First-principles data

## tetragonal lead titanate, Pb_Ti⁰, relative to the pure elements, supercell of 30 atoms
DFT-PBEsol results
remark: doubtful
ΔEf: 7.76 eV

## trigonal LiAu2 (#164), V_Li⁰, +1.2% biaxial strain in the (0001) plane (cubic {111}), 27-atom supercell, Li-rich conditions
r2SCAN+SOC results
remark: doubtful: it includes the strain energy of another functional's geometry
ΔEf: 1.17 eV

## hexagonal LiMgPt4 (#174), Mg_Pt⁰ (next to 2 Li, 2 Mg and 8 Pt), relative to the pure elements, supercell of 36 atoms
PET-OMAD-S (machine-learned potential) results
ΔEf: -0.61 eV

## rhombohedral zinc germanium nitride (#166), V_Ge⁰, relative to the pure elements, supercell of 28 atoms
DFT (r2SCAN) results
ΔEf: 5.15 eV

## graphite (C) (P63/mmc), neutral C vacancy (site 2 of 2), 36-atom cell, from the pure elements
SCC-DFTB+LJ (tight binding) results
remark: doubtful: it includes the strain energy of another functional's geometry
ΔEf: 8.12 eV

## tetragonal Zn2SSe (#115), Zn_i⁰, relative to the pure elements, supercell of 32 atoms
DFT (r2SCAN) results
ΔEf: 3.62 eV

## orthorhombic Ti3Al5 (#47), Ti_Al⁰ (site 2 of 4), Ti-rich case, periodic cell with 32 atoms
DFT-PBEsol results
ΔEf: 0.15 eV

## face-centered cubic gold, V_Au⁰, relative to the pure elements, supercell of 27 atoms
MACE-MPA-0 (machine-learned potential) results
ΔEf: 0.45 eV
experimental value: Au (fcc, Fm-3m): vacancy formation energy 0.94 eV (dilatometry and X-ray lattice expansion)

## orthorhombic MgCdSSe (#25), S_Se⁰ (site 1 of 3), relative to the pure elements, supercell of 24 atoms
vdW-DF results
remark: doubtful: it includes the strain energy of another functional's geometry
ΔEf: -0.76 eV

## GaAlNAs (R3m), neutral Al-on-Ga antisite, 28-atom cell, from the pure elements
r2SCAN+rVV10 results
remark: doubtful: it includes the strain energy of another functional's geometry
ΔEf: -0.73 eV

## SnSb2Te4, V_Sn⁰ in a sheet, relative to the pure elements, supercell of 28 atoms
PET-MAD-S 1.6 (machine-learned potential) results
ΔEf: 0.51 eV

## trigonal Cu2InScO4 (#164), V_O⁰ (site 1 of 2), relative to the pure elements, supercell of 32 atoms
DFT-PBEsol results
ΔEf: 3.96 eV

## rhombohedral Ta2Nb2C3 (#160), V_C⁰ (next to 6 Ta), relative to the pure elements, supercell of 28 atoms
DFT (r2SCAN) results
remark: doubtful: it includes the strain energy of another functional's geometry
ΔEf: 1.77 eV

## rhombohedral Li2TaNbO6 (#146), V_Li⁰ (site 2 of 2), relative to the pure elements, supercell of 40 atoms
DFT-PBEsol results
ΔEf: 5.16 eV

## trigonal NbWS3Se (#156), V_S⁰ (site 3 of 3), referenced to the elemental phases, 24 atoms per supercell, biaxial ε∥ = +2% in (0001)
DFT (LDA) results
remark: doubtful: it includes the strain energy of another functional's geometry
ΔEf: 4.38 eV

## cubic TaWMo2 (#225), V_Mo⁰, relative to the pure elements, supercell of 32 atoms
DFT-PBE results
remark: doubtful: it includes the strain energy of another functional's geometry
ΔEf: 3.35 eV

## trigonal Zn2SeTe (#156), V_Te⁰, relative to the pure elements, supercell of 36 atoms
DFT (LDA) results
remark: doubtful: it includes the strain energy of another functional's geometry
ΔEf: 3.56 eV

## rhombohedral ReAg2Cl6 (#148), V_Ag⁰, relative to the pure elements, supercell of 36 atoms
PET-OMat-S (machine-learned potential) results
remark: doubtful: it includes the strain energy of another functional's geometry
ΔEf: 0.06 eV

## hexagonal Cd2Mn3O8 (#186), V_Cd⁰ (6-fold site), relative to the pure elements, supercell of 26 atoms
WC results
remark: doubtful: it includes the strain energy of another functional's geometry
ΔEf: 3.80 eV

## monoclinic HfZr5N6 (#10), V_N⁰ (site 2 of 4), relative to the pure elements, supercell of 24 atoms
MACE-MPA-0 (machine-learned potential) results
ΔEf: 3.16 eV

## spinel CdGa2O4 (Fd-3m), neutral Cd vacancy, 28-atom cell, from the pure elements
PET-OMat-S+D3(BJ) (machine-learned potential) results
ΔEf: 5.48 eV

## hexagonal W2S3Se (#187), V_W⁰ (site 2 of 3), relative to the pure elements, supercell of 36 atoms
optB88-vdW results
remark: doubtful: it includes the strain energy of another functional's geometry
ΔEf: 4.59 eV

## MoPt2-type WPt2, Pt_W⁰, Pt-rich case, periodic cell with 27 atoms
DFT-PBEsol results
ΔEf: -0.08 eV

## gallium selenide, V_Se⁰ in a sheet, Se-rich case, periodic cell with 32 atoms
MACE-MPA-0 (machine-learned potential) results
ΔEf: 2.29 eV

## IrPtNi2Si4 (Pm), neutral Ni vacancy (site 1 of 2), 32-atom cell, from the pure elements
DFT-PBEsol results
ΔEf: 2.15 eV

## trigonal W2Se3Te (#164), V_Te⁰, relative to the pure elements, supercell of 36 atoms
DFT-PBE results
remark: doubtful: it includes the strain energy of another functional's geometry
ΔEf: 1.94 eV

## 2H-tungsten disulfide, V_S⁰, W-rich case, periodic cell with 24 atoms
PET-OMAD-S+D3(BJ) (machine-learned potential) results
ΔEf: 2.17 eV

## WMoSi4 (Cmme), neutral W vacancy, 36-atom cell, from the pure elements
optB88-vdW results
remark: doubtful: it includes the strain energy of another functional's geometry
ΔEf: 2.83 eV

## trigonal Mg3ICl5 (#157), Mg_Cl⁰ (site 1 of 2), relative to the pure elements, supercell of 27 atoms
r2SCAN+D3(BJ) results
ΔEf: 5.95 eV

## trigonal Ge3Si5 (#156), V_Ge⁰ (site 1 of 3), Si-rich case, periodic cell with 32 atoms
MACE-MPA-0 (machine-learned potential) results
ΔEf: 2.17 eV

## zinc-blende aluminum nitride, H_i⁰, N-rich case, periodic cell with 32 atoms
DFT (LDA) results
remark: doubtful: it includes the strain energy of another functional's geometry
ΔEf: 2.67 eV

## tetragonal Ga4P3As (#115), V_P⁰ (site 2 of 2), relative to the pure elements, supercell of 32 atoms
PET-OMat-S (machine-learned potential) results
ΔEf: 3.11 eV